Calculated properties

* gas-phase reaction YCl3(NH3) → YCl3 + NH3: a collision-limit estimate on ωB97M(2)//PBE0-D3(BJ) (remark: not checked against measurements) upper limit of log10 k∞ (k∞ in s⁻¹) at 200 °C 1.0, upper limit of log10 k∞ (k∞ in s⁻¹) at 300 °C 3.8, upper limit of log10 k∞ (k∞ in s⁻¹) at 400 °C 5.8
* gaseous SO(OH)2, name: sulfurous acid: r²SCAN-D4//ωB97X-D3(BJ) adiabatic ionization energy 9.99 eV
* amorphous Si3N4 with 4.3 NH2 and 4.3 NH per 100 Å² of surface, reaction N-H* + SiH4 → N-SiH3* + H2, 1.16 nm² cell: HSE06-D3(BJ)//r²SCAN+rVV10 (remark: not checked against measurements; its edge-sharing tetrahedra may be unusually reactive; one patch of a glass that a learned potential made; the slab has a lower form) reaction energy to the adsorbed products, relative to the separated reactants -0.74 eV, overall reaction energy, separated reactants to separated products -0.63 eV, energy required to desorb the gaseous product 0.11 eV
* amorphous In-Ga-Zn-O (In:Ga:Zn = 1:1:2), O atom (neighbours Zn at 1.92 Å (which has 4 O), Zn at 1.97 Å (6 O), In at 2.12 Å (5 O), Ga at 2.17 Å (6 O); 2.95 Å from the defect) at an O vacancy (charge 0; the missing O was bonded to 1 In, 1 Ga and 2 Zn; nearest metals Zn at 1.8 Å, Ga at 2.1 Å, In at 2.5 Å, Zn at 2.6 Å and Zn at 2.9 Å), 1 eV broadening, energy scale calibrated to ZnO's measured peak: r²SCAN with a full core hole (remark: such values missed their lab check; a learned potential made the glass) O K-edge onset energy (σ = 0.25 Mb) 531.49 eV, O K-edge absorption centroid position in the 528–548 eV window 538.73 eV, position of the 1st of 3 absorption peaks at the O K edge 535.2 eV, O K-edge absorption peak energy (2nd of 3 peaks) 538.6 eV, O K-edge absorption peak energy (3rd of 3 peaks) 546.8 eV
* an O vacancy with added 2 F near the interface of amorphous Al2O3 on amorphous InGaZnO4, 6.4 Å into the amorphous InGaZnO4 from interface 1: r²SCAN (remark: one site in one model; not checked against measurements) energy required to remove 2 F as free atoms, with the charge staying at 0 9.22 eV
* Mo(110), with half a layer of O in threefold hollows (2×1), surface Mo atom (bonded to O and 10 Mo, and to Cl of the adsorbate; 1.1 Å below the adsorbate-free surface's top heavy atom; one of 2 alike) beside reacted SiMe3Cl (split into C3H9Si (on O) and Cl (on Mo)), coverage 0.89 per nm²: r²SCAN ΔSCF on r²SCAN+rVV10 geometries (remark: its lab check passed, but had no case like this; other products may be lower) Mo 3d5/2 BE (vs. E_F, one-point calibration to experiment) 228.04 eV, Mo 3d5/2 binding energy shift relative to the substrate peak 0.14 eV, initial-state component of the Mo 3d5/2 binding energy shift with respect to the substrate line 0.30 eV, final-state contribution to the Mo 3d5/2 core-level shift relative to the substrate peak -0.16 eV
* (011) Rh2Si surface (Pnma, #62), outer planes as cut: Si2/Rh2/Rh2/Rh2 at depths of 0.0/0.1/1.1/1.4 Å, axes: 5.5 × 3.9 × 7.4 Å: optB88-vdW//rev-vdW-DF2 (remark: not checked against measurements) specific surface energy 2.29 J/m²
* CH3CH2C* on Si-terminated TiSi2(021) (C49 phase, cell with a < c < b): r²SCAN+rVV10//rev-vdW-DF2 (remark: the same calculation in rev-vdW-DF2 missed its lab check) ΔE_form (ref. CH4(g) and H2(g)) 2.11 eV
* gas-phase ligand exchange between SiHCl3 and SiH3N(CH3)2 to form SiCl3N(CH3)2 and SiH4: transition-state theory with Eckart tunneling on PBE0-D3(BJ)//ωB97X-D3(BJ) (remark: not checked against measurements; part of the path wasn't followed, so the barrier may be higher) log10 k_HPL at 100 °C (k in cm³/molecule/s) -26.0, log10 k_HPL at 200 °C (k in cm³/molecule/s) -23.9, log10 k_HPL at 300 °C (k in cm³/molecule/s) -22.5, log10 k_HPL at 400 °C (k in cm³/molecule/s) -21.5
* Al (Fm-3m), cleavage through a sheet of Ga on Al sites in the (111) plane, 3.63 Ga per nm² or 1 per 4 primitive cells of the plane, neutral cell, cut between atomic planes 2.30 Å apart: PBEsol on rescaled r²SCAN geometries (remark: not checked against measurements) W_sep(with Ga) − W_sep(pure) per Ga atom for rigid cleavage -0.20 eV, ideal cleavage strength (rigid separation, estimated at the opening where the r2SCAN stress peaks) 11.4 GPa, estimated change in peak cohesive stress (σ_max − σ_max,pure)/σ_max,pure at the r2SCAN peak-traction opening -6.4 %
* Si-rich a-SiN:H with 13 at.% H (Si52N56H16 model), reaction Si-N + H2 → Si-H + H-N of one molecule with one Si-N bond, at one 1.71 Å bond picked as typical, with the attacked Si bonded to 4 N, and the leaving N to 3 Si at angles of 105° and 117° to the bond: PBE0-D3(BJ) on r²SCAN+rVV10 geometries (remark: barely checked against measurements; the glass is a bond-switching model; other bonds change too; probably about 0.2 eV too low, to judge by coupled cluster on molecules; the attacked bond doesn't fully break) E_TS (vs. free gas + empty glass) 2.20 eV, activation energy relative to the molecule's lowest-energy state next to the bond 2.32 eV
* elementary step Ta(CH3)2(NH)Cl2* → Ta(CH3)2NCl2* + H* on the N-terminated (10-11) surface of ε-phase TaN: harmonic transition-state theory on optB88-vdW//rev-vdW-DF2 (remark: the same calculation in rev-vdW-DF2 missed its lab check on barriers; a reactant or product has no intact minimum) log10 of the reverse rate constant in s⁻¹ at 300 °C, per site at unit coverages -2.2
* Nb(CH3O)5 on Si-terminated NbSi2(10-12): detailed balance with unit sticking on rev-vdW-DF2 (remark: this method missed its lab check on binding energies) log₁₀ of the desorption rate coefficient in s⁻¹ at 200 °C -3.1, log₁₀ of the desorption rate coefficient in s⁻¹ at 300 °C 1.4, log₁₀ of the desorption rate coefficient in s⁻¹ at 400 °C 4.5
* Si3H8* → SiH3SiH2* + SiH3* on Si-terminated CoSi2(111): harmonic transition-state theory on r²SCAN+rVV10//rev-vdW-DF2 (remark: the same calculation in rev-vdW-DF2 missed its lab check on barriers; an adsorbed state has a lower form, perhaps behind a barrier) log10 k_f(200 °C) in s⁻¹ 4.3, log10 k_f(300 °C) in s⁻¹ 5.6, log10 k_f(400 °C) in s⁻¹ 6.6
* N_O in a-Ga2O3, at an O site originally bonded to Ga at 1.82 Å, Ga at 1.87 Å, Ga at 2.16 Å, Fermi level at the conduction band minimum, against ½N2 and ½O2: DD-PBE0 (remark: a learned potential made the glass; not checked against measurements, and a related check on crystals missed; one site in one model) formation energy in charge state +1 6.69 eV, formation energy in charge state -1 2.40 eV
* amorphous In-Ga-O with In:Ga = 2:1, Ga atom (bonded to 4 O; 3.28 Å from the defect) at an O vacancy holding two H (charge +2; as one H on metal and a hydroxyl; the missing O was bonded to 3 In and 1 Ga; nearest metals In at 2.1 Å, Ga at 2.1 Å, In at 2.4 Å, In at 2.6 Å and In at 3.3 Å): LAK on r²SCAN geometries (remark: such values missed their lab check; a learned potential made the glass) ⁷¹Ga quadrupole coupling C_Q (eQV_zz/h) 16.8 MHz